DFT results

Calculations on the (4 1 1) face of Ge3MoZr4 [I4/mcm] with r2SCAN yield a surface energy σ of 1.88 J/m^2.
With r2SCAN, we obtain for the (1 1 0) face of Pd5Ti2 [C2/c] a surface energy σ of 1.67 J/m^2.